Crystal; Space group; System; lab value; Functional; Result
ferroelectric lithium tantalate; R3c, No. 161; -; shear modulus 92.02 GPa (trigonal, 298 K, Hill average of single-crystal elastic constants), Young's modulus 200 GPa (approximate value), C11 233 GPa (trigonal, single crystal), C12 47 GPa (single crystal, 298 K), C13 80 GPa (trigonal, single crystal, 293 K, ultrasonic), C33 271 GPa (single crystal, 298 K, constant field); PET-OMat-S (machine-learned potential); "GH 85.34 GPa; VRH Young's modulus 208.3 GPa; second-order elastic constant C11 221.6 GPa; second-order elastic constant C12 49.40 GPa; second-order elastic constant C13 81.01 GPa; second-order elastic constant C33 263.6 GPa"
InS (indium monosulfide); P63/mmc, No. 194; two-dimensional crystal, 4 ML; bulk InS (orthorhombic, Pnnm): band gap 1.9 eV; PBE+D3(BJ); calculated band gap 1.06 eV